First-principles data

ωB97M-V//ωB97X-D3(BJ) gives the gas-phase ligand exchange TiCpCl3 + Al(CH3)3 → Ti(CH3)Cl3 + Al(CH3)2Cp (remark: not checked against measurements; a lower saddle may exist) a transition-state enthalpy at 298 K (relative to the separated reactants, singlet path, step 2 of 2) of 110.0 kJ/mol. ωB97M-V//ωB97X-D3(BJ) gives the gas-phase ligand-exchange reaction Rh(CH<sub>2</sub>CHCH<sub>2</sub>)(CO)<sub>2</sub> + GeH<sub>4</sub> → RhH(CO)<sub>2</sub> + GeH<sub>3</sub>CH<sub>2</sub>CHCH<sub>2</sub> (remark: not checked against measurements) a transition-state enthalpy at 298 K (relative to the separated reactants, singlet path, step 2 of 2) of 62.7 kJ/mol. ωB97M-V//ωB97X-D3(BJ) predicts that the gas-phase ligand exchange Rh(EtCp)(cod) + AlCl3 → Rh(cod)Cl + Al(EtCp)Cl2 (cod: 1,5-cyclooctadiene) (remark: not checked against measurements) has a transition-state enthalpy at 298 K (relative to the separated reactants, singlet path, step 1 of 2) of -9.7 kJ/mol. r2SCAN-D4//ωB97X-D3(BJ) gives the insertion WF<sub>6</sub>(g) + GeH<sub>2</sub>(g) → W(GeH<sub>2</sub>F)F<sub>5</sub>(g) (remark: the same calculation in ωB97M-V missed its lab check on activation energies) a transition-state enthalpy at 298 K (relative to the separated reactants, singlet path, step 1 of 2) of 3.5 kJ/mol. r2SCAN-D4//ωB97X-D3(BJ) predicts that the gas-phase ligand-exchange reaction TaBr<sub>5</sub> + BCl<sub>3</sub> → TaBr<sub>4</sub>Cl + BBrCl<sub>2</sub> (remark: not checked against measurements) has a transition-state enthalpy at 298 K (relative to the separated reactants, singlet path, step 1 of 2) of 7.5 kJ/mol. ωB97M-V//ωB97X-D3(BJ) gives the vapor-phase oxidative addition (OA) step Ru(CH<sub>2</sub>CHCH<sub>2</sub>)<sub>2</sub> + SiH<sub>2</sub>Cl<sub>2</sub> → Ru(CH<sub>2</sub>CHCH<sub>2</sub>)<sub>2</sub>(SiH<sub>2</sub>Cl)Cl (remark: this method missed its lab check on activation energies) a transition-state enthalpy at 298 K (relative to the separated reactants, singlet path, step 2 of 2) of -50.8 kJ/mol. CCSD(T)//ωB97X-D3(BJ) gives the gas-phase oxidative-addition pathway from RuCl4 + N2H4 to Ru(NH2)2Cl4 (remark: the same calculation in ωB97M-V missed its lab check on activation energies; a ground state's spin is unsure; spin-contaminated; its basis overbinds saddles with such heavy atoms, so the barrier is probably too low) a transition-state enthalpy at 298 K (relative to the separated reactants, triplet path, step 2 of 2) of 14.2 kJ/mol. r2SCAN-D4//ωB97X-D3(BJ) gives the gas-phase ligand exchange Cu(acac)2 + SiCl4 → Cu(acac)Cl + SiCl3OC(CH3)(CHC(CH3)(O)) (acac: acetylacetonate) (remark: not checked against measurements) a transition-state enthalpy at 298 K (relative to the separated reactants, doublet path, step 1 of 2) of 48.3 kJ/mol. ωB97M-V//ωB97X-D3(BJ) gives the gas-phase ligand exchange BBr3 + Al(N(CH3)2)3 → BBr2N(CH3)2 + Al(N(CH3)2)2Br (remark: not checked against measurements) a transition-state enthalpy at 298 K (relative to the separated reactants, singlet path, step 2 of 2) of -186.2 kJ/mol. PBE0-D3(BJ)//ωB97X-D3(BJ) gives the gas-phase ligand-exchange reaction RuH<sub>2</sub>Cl<sub>2</sub> + SiH<sub>4</sub> → RuH<sub>3</sub>Cl + SiH<sub>3</sub>Cl (remark: not checked against measurements; DFT didn't confirm the whole path) a transition-state enthalpy at 298 K (relative to the separated reactants, singlet path, step 2 of 2) of 15.0 kJ/mol. PBE0-D3(BJ)//ωB97X-D3(BJ) gives the gas-phase ligand exchange Rh(acac)(cod) + AlCl3 → Rh(cod)Cl + Al(acac)Cl2 (acac: acetylacetonate, cod: 1,5-cyclooctadiene) (remark: not checked against measurements; a lower saddle may exist; a far lower saddle may exist) a transition-state enthalpy at 298 K (relative to the separated reactants, singlet path, step 2 of 2) of -146.9 kJ/mol. ωB97M-V//ωB97X-D3(BJ) gives the gas-phase ligand-exchange reaction W(CH<sub>3</sub>)<sub>3</sub>F<sub>3</sub> + Al(CH<sub>3</sub>)<sub>3</sub> → W(CH<sub>3</sub>)<sub>4</sub>F<sub>2</sub> + Al(CH<sub>3</sub>)<sub>2</sub>F (remark: not checked against measurements) a transition-state enthalpy at 298 K (relative to the separated reactants, singlet path, step 2 of 2) of -75.9 kJ/mol. ωB97M-V//ωB97X-D3(BJ) predicts that the gas-phase ligand exchange Ru(CH3)Cp(CO)2 + AlCl3 → Ru(CH3)Cl(CO)2 + AlCpCl2 (remark: not checked against measurements; a lower saddle may exist) has a transition-state enthalpy at 298 K (relative to the separated reactants, singlet path, step 1 of 2) of 51.9 kJ/mol. PBE0-D3(BJ)//ωB97X-D3(BJ) gives the ligand-exchange pathway from TiI4 + In(CH3)3 to Ti(CH3)I3 + In(CH3)2I in the gas phase (remark: not checked against measurements; part of the path wasn't followed, so the barrier may be higher) a transition-state enthalpy at 298 K (relative to the separated reactants, singlet path) of 3.5 kJ/mol.